DFT results

At the HSE06-D3(BJ)//r2SCAN+rVV10 level, the etch step (*Ge)2GeF2 + HF(g) + H2O(g) → (*Ge)GeF3 + *GeH + H2O(g) (HF breaking the Ge-Ge back bond, with H2O as the proton's relay; once the site has reacted with 1 HF) on Ge(111), with one H on each top Ge atom (1.25 nm² cell) (remark: r2SCAN+rVV10 missed its lab check on barriers; a lower path may exist) shows an Ea (from the adsorbed state) of 2.16 eV, a saddle-point energy relative to the separated-reactant asymptote of 1.24 eV and a reverse barrier from the adsorbed products of 1.39 eV.
At the RPBE//r2SCAN+rVV10 level, the reaction O-SiH2(NEt2)* + O3 → O-SiH(NEt2)(OOOH)* (oxidant's insertion; following O-H* + SiH2(NEt2)2 → O-SiH2(NEt2)* + HNEt2; the grafted Si is bonded to one O of the surface) on SiO2(101) surface (α-cristobalite) bearing 4.9 OH/nm² as single silanols (1.63 nm² cell) (remark: not checked against measurements; a lower path may exist; one determinant describes ozone poorly) shows an Ea from the adsorbed state of 0.34 eV, a ΔETS with reactants at infinite separation as reference of 0.27 eV and a reverse activation energy of 3.16 eV.
According to rev-vdW-DF2//r2SCAN+rVV10, the reaction Ge2H6(g) → GeH3* + GeH3* (dissociative adsorption; the two halves go to facing atoms of two dimer rows) at whichever two nearby dimer atoms give the lowest path (bare Si and bare Si) on clean Si(001)-2×1 at an in-plane strain of +1.5% (2.44 nm² cell) (remark: r2SCAN+rVV10 missed its lab check on barriers; a barrierless path may exist; a spin crossing wasn't calculated; the path was followed in a higher electronic state) has an Ea from the adsorbed state of 0.64 eV.
According to HSE06-D3(BJ)//r2SCAN+rVV10, the etch step (*N)SiF3 + HF(g) + HF(g) → *NH + HF(g) + SiF4(g) (HF breaking the last Si-N back bond, with a second HF as the proton's relay; once the site has reacted with 2 HF) on amorphous Si3N4 with 4.3 NH2 and 4.3 NH per nm² (at a site where one Si atom starts bonded to F at 1.58, F at 1.58, F at 1.58, N at 1.67 Å, 1.16 nm² cell) (remark: r2SCAN+rVV10 missed its lab check on barriers; a higher saddle may lie on the way; its edge-sharing tetrahedra may be unusually reactive; one patch of a glass that a learned potential made; one site of one small amorphous model; the surface is metastable, as it has a lower form) has an Ea from the adsorbed state of 1.52 eV, a saddle-point energy relative to the separated reactants of -0.10 eV, a reverse barrier from the adsorbed products of 0.87 eV and a highest overall barrier between any state and a later state, with the desorption step counted of 1.61 eV.
According to r2SCAN+rVV10, the reaction N2H4 → NHNH2* + H* (dissociative adsorption) on uncovered Cu(110) surface (1.08 nm² cell) (remark: this method missed its lab check on barriers) has an Ea from the adsorbed state of 1.10 eV, a ΔETS with reactants at infinite separation as reference of -0.40 eV and a reverse activation energy of 0.62 eV.
According to r2SCAN on r2SCAN+rVV10 geometries, the reaction Ti-O + HCl → Ti-Cl + H-O of one molecule with one Ti-O bond in glassy TiO2 (at the bond with the lowest transition state found) (remark: barely checked against measurements; a learned potential made the glass; probably about 0.2 eV too low, to judge by coupled cluster on molecules; the search is unsure in glasses with a metal; the molecule may have easier ways to react; the attacked bond doesn't fully break) has an activation energy relative to the molecule's lowest-energy state next to the bond of 0.02 eV.
According to PBE0-D3(BJ) on r2SCAN+rVV10 geometries, the reaction Si-C + HBr → Si-Br + H-C of one molecule with one Si-C bond in Si32C16O48H32 model of organosilicate glass (SiCOH) in which one bridge in four is CH2 (at the bond with the lowest transition state found) (remark: barely checked against measurements; the glass is a bond-switching model; probably about 0.2 eV too low, to judge by coupled cluster on molecules) has an activation energy relative to the molecule's lowest-energy state next to the bond of 1.48 eV.
According to RPBE//r2SCAN+rVV10, the reaction Br* + H* → HBr(g) (recombinative desorption) at facing atoms of two dimer rows (Si-Br and Ge-H) on otherwise clean Si(001)-2×1 (2.36 nm² cell) (remark: r2SCAN+rVV10 missed its lab check on barriers; a state with two lone dangling bonds may have a lower, spin-polarized form; no saddle was found) has an activation energy of 1.47 eV.
According to r2SCAN+rVV10, the reaction O-H* + Al(iBu)3 → O-Al(iBu)2* + isobutane (first ligand exchange) on hydroxylated Al2O3(0001) of the α phase, with 15.3 bridging OH groups per nm² (1.37 nm² cell) (remark: this method missed its lab check on barriers) has an activation energy Ea measured from the adsorbed state of 0.81 eV, a saddle-point energy relative to the reactant asymptote of -1.03 eV, a reverse barrier from the adsorbed products of 2.31 eV and an overall barrier height including desorption, max(Ej − Ei) over all states i and later states j of 0.81 eV.